We ran DFT-PBEsol on the (11-20) surface plane of MoTiC2 in P-6m2 (slab thickness = 3.6 Å) and found that its surface energy per unit area is 2.27 J m⁻².
We ran DFT-r2SCAN on the (1 0 0) surface plane of Zr4TiC5 in C2/m (slab thickness = 9.5 Å) (remark: doubtful: it includes the strain energy of another functional's geometry) and found that its surface energy per unit area is 3.82 J m⁻².
When the (0 1 0) surface plane of In2AlPAs2 in Imm2 (slab thickness = 6.2 Å) is calculated with DFT-PBEsol, the surface energy per unit area is 0.65 J m⁻².
When the (100) surface of WPt3 in I4/mmm (3.9 Å film) is calculated with DFT-PBE, the surface energy per unit area is 2.02 J m⁻².
We ran EAM (force field) on the (1 0 0) surface plane of Pt4Pd in C2/m (slab thickness = 8.0 Å) and found that its surface energy per unit area is 2.29 J m⁻².
We ran DFT-PBE on the (0 1 0) surface plane of CuZnS2 in Pmc21 (slab thickness = 6.5 Å) and found that its surface energy per unit area is 0.41 J m⁻².
We ran PBE+D4 on the (1 0 0) surface plane of theta-alumina (slab thickness = 11.5 Å) (remark: doubtful: it includes the strain energy of another functional's geometry) and found that its surface energy per unit area is 0.94 J m⁻². Experiment gives Al2O3 (phase not stated) a mean surface energy of 0.905 J/m² (face).
We ran PET-MAD-S 1.6+D3(BJ) (machine-learned potential) on the (1 1 0) surface plane of GaP (gallium phosphide) (slab thickness = 5.8 Å) and found that its surface energy per unit area is 1.09 J m⁻². In the lab, the (110) surface of GaP (F-43m) shows a surface energy of 1.9 J/m² (zinc-blende, (110) face).
When the (1 0 0) surface plane of Ba2SnPbO6 in I4/m (slab thickness = 11.8 Å) is calculated with rVV10 (remark: doubtful: it includes the strain energy of another functional's geometry), the surface energy per unit area is 1.19 J m⁻².
We ran SevenNet-l3i5 (machine-learned potential) on the (0 1 0) surface plane of Na2ZnGeO4 in C2/m (slab thickness = 4.5 Å) and found that its surface energy per unit area is 0.93 J m⁻².
We ran DFT-r2SCAN on the (10-10) surface plane of PtAu in R-3m (slab thickness = 4.9 Å) (remark: doubtful: it includes the strain energy of another functional's geometry) and found that its surface energy per unit area is 1.36 J m⁻².
We ran MACE-MPA-0 (machine-learned potential) on the (10-10) surface plane of NiAs-type chromium monotelluride in P63/mmc (slab thickness = 3.5 Å) and found that its surface energy per unit area is 0.39 J m⁻².
When the (1 0 0) surface plane of CsCuCl2Br in Cmcm (slab thickness = 14.5 Å) is calculated with DFT-r2SCAN (remark: doubtful: it includes the strain energy of another functional's geometry), the surface energy per unit area is 0.15 J m⁻².
When the (11-20) surface plane of PbCdSeTe in R3m (slab thickness = 6.5 Å) is calculated with DFT-PBE, the surface energy per unit area is 0.17 J m⁻².
When the (0 1 0) surface plane of Mg2SnS3 in Immm (slab thickness = 11.0 Å) is calculated with DFT-PBE (remark: doubtful: it includes the strain energy of another functional's geometry), the surface energy per unit area is 0.17 J m⁻².
When the (0 1 0) surface plane of MgLa6In in Cm (slab thickness = 3.8 Å) is calculated with DFT-PBE, the surface energy per unit area is 0.82 J m⁻².
When the (11-20) surface plane of WC-type tantalum nitride (slab thickness = 5.9 Å) is calculated with PET-OMAD-S (machine-learned potential), the surface energy per unit area is 3.02 J m⁻².
When the (1 1 0) surface plane of germanium disulfide-II (slab thickness = 9.8 Å) is calculated with DFT-r2SCAN (remark: doubtful: it includes the strain energy of another functional's geometry), the surface energy per unit area is 0.59 J m⁻².
When the (11-20) surface plane of La2IrAgSb2 in R3m (slab thickness = 9.5 Å) is calculated with DFT-PBE, the surface energy per unit area is 0.75 J m⁻².
We ran DFT-r2SCAN on the (010) surface of FeB4 in Pnnm (10.5 Å film) (remark: doubtful: it includes the strain energy of another functional's geometry) and found that its surface energy per unit area is 3.71 J m⁻².
We ran RPBE on the (0 1 0) surface plane of Ta2AsP in Imm2 (slab thickness = 8.5 Å) (remark: doubtful: it includes the strain energy of another functional's geometry) and found that its surface energy per unit area is 2.36 J m⁻².
We ran DFT-PBE on the (1 0 0) surface plane of NiCuAl in I4mm (slab thickness = 7.3 Å) (remark: doubtful: it includes the strain energy of another functional's geometry) and found that its surface energy per unit area is 1.82 J m⁻².
When the (0001) surface of MoSn2 in P6222 (12.3 Å film) is calculated with MACE-MPA-0 (machine-learned potential), the surface energy per unit area is 0.74 J m⁻².
When the (0 1 0) surface plane of MgZn2O3 in Imm2 (slab thickness = 14.7 Å) is calculated with SevenNet-l3i5 (machine-learned potential), the surface energy per unit area is 0.89 J m⁻².